Q: What does SevenNet-l3i5 (machine-learned potential) give for Zn2MgO3 in I-4m2?
A: The lowest ω_opt(Γ) (< 0 if imaginary) is 117.7 cm⁻¹.

Task: estimate the GGA-PBEsol result for Au2RbTlO4 in Amm2.
Answer: density 7.603 g/cm^3, mean nearest-neighbour (NN) spacing 2.194 Å, c lattice constant 12.14 Å and mean distance d_avg of the 6 nearest atoms from the Tl site 2.853 Å

Q: What does GGA-PBEsol give for PdCo in P-6m2 (+2.4% strain along the [11-20] axis, no transverse cell relaxation)?
A: The DOS near EF (about ±0.2 eV) is 1.067 states/eV per atom, the average Fermi velocity is 3.198 10⁵ m/s, the electron spin polarization in an energy window around EF is -74.29 %, the largest atomic spin magnetic moment is 1.933 Bohr magnetons and the tension-positive uniaxial stress is 7.112 GPa.
In the lab, unstrained PdCo (phase not stated) shows an ordered moment of 1.97 μB (for Co, neutron diffraction).

Task: estimate the PBE+D3(BJ) result for AlBNAs in P-6m2.
Answer: a 3.257 Å, c lattice constant 6.611 Å, density 3.465 g/cm^3 and mean nearest-neighbour (NN) spacing 1.880 Å

Task: estimate the r²SCAN result for ordered W0.125Mo0.875N in Cm (pressure: 6 GPa).
Answer: DOS near EF (about ±0.4 eV) 0.375 states/eV per atom

Task: estimate the PBE+D3(BJ) result for AlNaCs2Cl6 in Fm-3m ((001) biaxial strain, ε = -2%).
Answer: strain energy 3.983 meV atom⁻¹ and average in-plane stress (tensile positive) -1.122 GPa

Task: estimate the GGA-PBE result for Al2Ni3 in P4/mmm ((001)-plane biaxial strain: +2.25%, cell clamped out of plane).
Answer: net magnetic moment μ 0.0 Bohr magnetons per atom

Q: What does GGA-PBEsol give for PbGe9 in Cm?
A: The DOS near EF (about ±0.2 eV) is 0.073 states/eV per atom.